h-MnInO₃ (space group P6₃cm, no. 185) / r²SCAN / mean atomic volume: 11.5 Å³ per atom
Au₂SiS₄ (space group I222, no. 23) / r2SCAN+rVV10 / density ρ: 5.52 g/cm³ / formation energy with respect to competing phases: 73 meV per atom / E_coh per atom: 3.83 eV/atom
Pt₄AlSi (space group P4/mmm, no. 123) / GGA-PBEsol / magnetic moment per atom: 0.00 μ_B/atom
Hg₂CdO₂(SO₄) (space group P1̄, no. 2) / GGA-PBE / density ρ: 6.78 g/cm³ / formation energy with respect to competing phases: -32 meV per atom / E_coh per atom: 3.26 eV/atom
BaSrCrF6 (space group Pmmm) / HSE / calculated band-gap energy: 4.00 eV
CsTi₂ICl₄ (space group C2/m, no. 12) / r2SCAN+rVV10 / magnetic moment per atom: 0.00 μ_B/atom
ScZrCoZn (space group F-43m) / GGA-PBE / mean atomic volume: 17.2 Å³ per atom
Li₂NiFe₂O₅ (space group I4/mmm, no. 139) / r2SCAN+rVV10 / density ρ: 5.01 g/cm³ / formation energy with respect to competing phases: 122 meV per atom / E_coh per atom: 4.90 eV/atom / total DOS at the Fermi energy: 0.09 per eV per atom
Rb₂As₃ (space group Fmmm, no. 69) / G0W0@r2SCAN / smallest direct energy gap from single-shot GW with r²SCAN orbitals and eigenvalues: 1.56 eV / energy difference between the lowest direct and fundamental quasiparticle gaps (G₀W₀, r²SCAN starting point): 0.02 eV
double perovskite Ba₂MgTeO₆ / GGA-PBE / mean atomic volume: 13.9 Å³ per atom
SrMg₂N₂ (space group P3̄m1, no. 164) / diffusion Monte Carlo on cohesion (with LDA's fixed nodes) / E_coh (DMC): 3.72 eV/atom
ThUOs₂B₆ (space group P6̄m2, no. 187) / GGA-PBE / mean atomic volume: 11.8 Å³ per atom